2H-CdSe (P6₃mc) doped with Ga at 6.25% of the Cd sites (1.1×10²¹ Ga per cm³), periodic array of neutral dopants, at the undoped r2SCAN+rVV10 lattice, no spin-orbit coupling by HSE06 on r2SCAN geometries (remark: not checked against measurements) -> change in VBM energy due to doping, with the host atom cores as reference -0.058 eV, VBM spectral weight 90 %, Ga contribution to the valence band maximum 0.1 %, change in CBM energy due to doping, with the host atom cores as reference -0.433 eV, spectral weight retained by the conduction band edge 80 %, CBM weight on Ga 15 %
nitrogen-doped InP (F-43m) with a dopant concentration of 3.1×10²⁰ atoms/cm³ (1.56% of the phosphorus replaced), periodic array of neutral dopants, at the undoped r2SCAN+rVV10 lattice, no spin-orbit coupling by LAK on r2SCAN geometries (remark: not checked against measurements) -> change in VBM energy due to doping, with the host atom cores as reference -0.010 eV, VBM spectral weight 98 %, N contribution to the valence band maximum 0.6 %, change in CBM energy due to doping, with the host atom cores as reference -0.360 eV, spectral weight retained by the conduction band edge 57 %, CBM weight on N 5.0 %
cubic BN (F-43m) containing 2.7×10²¹ cm⁻³ substitutional Ge on N sites (3.12% site fraction), periodic array of neutral dopants, at the undoped r2SCAN lattice, site symmetry 3m, no spin-orbit coupling by HSE06 on r2SCAN geometries (remark: not checked against measurements; another form is close in energy, and other methods may prefer it) -> change in VBM energy due to doping, with the host atom cores as reference -0.414 eV, VBM spectral weight 72 %, Ge contribution to the valence band maximum 3.2 %, VBM spin splitting (minority − majority) 0.060 eV, change in CBM energy due to doping, with the host atom cores as reference 0.019 eV, spectral weight retained by the conduction band edge 95 %
carbon-doped AlP (F-43m) with a dopant concentration of 7.6×10²⁰ atoms/cm³ (3.12% of the aluminum replaced), periodic array of neutral dopants, at the undoped r2SCAN lattice, no spin-orbit coupling by r2SCAN (remark: not checked against measurements) -> change in VBM energy due to doping, with the host atom cores as reference 0.033 eV, VBM spectral weight 97 %, C contribution to the valence band maximum 0.4 %, VBM spin splitting (minority − majority) 0.012 eV, change in CBM energy due to doping, with the host atom cores as reference 0.003 eV, spectral weight retained by the conduction band edge 94 %
HfS2 (P-3m1) with Br on 5.56% of the S sites (1.7×10²¹ cm⁻³), bulk layered crystal, periodic array of neutral dopants, at the undoped r2SCAN+rVV10 lattice, no spin-orbit coupling by r2SCAN on r2SCAN+rVV10 geometries (remark: not checked against measurements) -> change in VBM energy due to doping, with the host atom cores as reference -0.130 eV, VBM spectral weight 92 %, Br contribution to the valence band maximum 2.3 %, change in CBM energy due to doping, with the host atom cores as reference -0.027 eV, spectral weight retained by the conduction band edge 96 %, CBM weight on Br 0.3 %
InAlP2 (P-4m2) with 1.56% C substitution for P (3.4×10²⁰ cm⁻³), ordered alloy, periodic array of neutral dopants, at the undoped r2SCAN lattice, no spin-orbit coupling by LAK on r2SCAN geometries (remark: not checked against measurements) -> change in VBM energy due to doping, with the host atom cores as reference 0.037 eV, VBM spectral weight 98 %, C contribution to the valence band maximum 1.9 %, change in CBM energy due to doping, with the host atom cores as reference 0.025 eV, spectral weight retained by the conduction band edge 99 %, CBM weight on C 0.7 %
GaSb (F-43m) with Si on 6.25% of the Ga sites (1.1×10²¹ cm⁻³), periodic array of neutral dopants, at the undoped r2SCAN+rVV10 lattice, no spin-orbit coupling by r2SCAN (remark: not checked against measurements) -> change in VBM energy due to doping, with the host atom cores as reference -0.098 eV, VBM spectral weight 98 %, Si contribution to the valence band maximum 0.7 %, change in CBM energy due to doping, with the host atom cores as reference -0.181 eV, spectral weight retained by the conduction band edge 93 %, CBM weight on Si 5.0 %
silicon-doped GaP (F-43m) with a dopant concentration of 7.7×10²⁰ atoms/cm³ (3.12% of the phosphorus replaced), periodic array of neutral dopants, at the undoped r2SCAN lattice, no spin-orbit coupling by LAK on r2SCAN geometries (remark: not checked against measurements) -> change in VBM energy due to doping, with the host atom cores as reference 0.175 eV, VBM spectral weight 88 %, Si contribution to the valence band maximum 6.3 %, change in CBM energy due to doping, with the host atom cores as reference 0.044 eV, spectral weight retained by the conduction band edge 99 %, CBM weight on Si 0.6 %